Computed values

With TASK, we obtain for an Al vacancy near the interface of SiO2 on the polar faces of Al0.25Ga0.75N (5.8 Å into the Al0.25Ga0.75N from interface 1, the metal face, (0001), of Al0.25Ga0.75N against SiO2, at a site bonded to 4 N) (remark: one site in one model; the same calculation in HSE06 missed its lab check) a transition level above valence band of Al0.25Ga0.75N (0/-1) of 1.07 eV.

With DFT-r2SCAN, we obtain for a Ga dangling bond with three N back-bonds plus an added O atom near the interface between Al2O3 and Al0.25Ga0.75N(0001) (0.8 Å into the Al0.25Ga0.75N from interface 1, the Ga face, (0001), of Al0.25Ga0.75N against Al2O3) (remark: one site in one model; a lower structure may be missing; the passivant also bonds to other atoms; the same calculation in HSE06 missed its lab check) a transition level above valence band of Al0.25Ga0.75N (+1/0) of 0.08 eV and a transition level above valence band of Al0.25Ga0.75N (0/-1) of 0.53 eV.

With DFT-HSE06, we obtain for an Al vacancy near the interface of Si3N4 on the polar faces of Al0.25Ga0.75N (3.9 Å into the Al0.25Ga0.75N from interface 2, the N face, (000-1), of Al0.25Ga0.75N against Si3N4, at a site bonded to 4 N) (remark: one site in one model; a metastable level; the defect moves or rebonds away from this site; this method missed its lab check) a transition level above valence band of Al0.25Ga0.75N (+3/+2) of 1.12 eV, a transition level below conduction band of Al0.25Ga0.75N (+3/+2) of 2.61 eV, a transition level above valence band of amorphous Si3N4 (+3/+2) of 0.69 eV, a transition level below conduction band of amorphous Si3N4 (+3/+2) of 3.76 eV, a transition level above valence band of Al0.25Ga0.75N (+2/+1) of 0.95 eV and a transition level below conduction band of Al0.25Ga0.75N (+2/+1) of 2.77 eV.